Simulation summary

crystal; space group; method; ΔE_f [eV/atom]
MgIn2GeN4; I-4; vdW-DF-cx; -0.47